Q: What does DD-PBE0 on HSE06 geometries give for the Fe(Ga)–Li(i) pair in hexagonal GaN (charge 0, spin 2, about Cs symmetry, nucleus: Ga with 4 N at 1.92 to 2.00 Å and 1 Li at 2.36 Å, 3.39 Å from the atom with the most spin, mean of 2 alike) (remark: the isotropic part lacks core polarization)?
A: The gallium-69 contact hyperfine constant is 6.01 MHz and the Ga-69 dipolar hyperfine constant A_dip (A∥ = A_iso + 2A_dip) is 0.56 MHz.

Task: estimate the r2SCAN on HSE06 geometries result for the Li(Ga)–Sn(Ga) pair in beta-Ga2O3 (space group C2/m, No. 12) (charge 0, spin 1/2, on the Ga site with 6 O at a mean 2.00 Å and the Ga site with 6 O at a mean 2.00 Å, about C1 symmetry, nucleus: Ga with 4 O at 1.81 to 1.90 Å, 1.9 Å from the atom with the most spin) (remark: the isotropic part lacks core polarization; in a test radical the isotropic part was over 25% off the all-electron value).
Answer: gallium-69 contact hyperfine constant -86.8 MHz and Ga-69 dipolar hyperfine constant A_dip (A∥ = A_iso + 2A_dip) 2.19 MHz

Task: estimate the r2SCAN on HSE06 geometries result for Ir(i) in zinc-blende GaAs (charge +2, spin 1/2, about Cs symmetry, nucleus: Ga with 1 Ir at 2.43 Å, 3 As at 2.66 to 2.74 Å and 3 Ga at 2.67 to 2.70 Å, part of the defect, 2.43 Å from the atom with the most spin) (remark: the isotropic part lacks core polarization; in a test radical the isotropic part was over 25% off the all-electron value).
Answer: gallium-69 contact hyperfine constant -22.4 MHz and Ga-69 dipolar hyperfine constant A_dip (A∥ = A_iso + 2A_dip) 1.91 MHz